crystal & theory & supersaturation (μ − μ_sat) [eV] \\
\hline
GaSe grown in a hydrogen ambient (10^0 bar, 500 °C, anion share 1) with P at a doping level of 10^20.7 cm⁻³ and given a post-growth anneal at 500 °C & HSE06 defect and phase energies in mass-action equilibrium & 0.493 \\
ZnSe, doped with 10^18 cm⁻³ N, grown at 800 °C with anion share 0 and 10^0 bar of hydrogen, annealed at 800 °C & HSE (33% exact exchange) defect and phase energies in mass action & -0.271 \\
GaAs grown in a hydrogen ambient (10^−1 bar, 880 °C, anion share 0.53) with Be at a doping level of 10^19.08 cm⁻³ and given a post-growth anneal at 550 °C & HSE (33% exact exchange) defect and phase energies in mass action & -0.518 \\
CuAlS2, doped with 10^18 cm⁻³ Be, grown at 950 °C with anion share 1 and copper share 0.75 & VASP (PBEsol) & -0.726 \\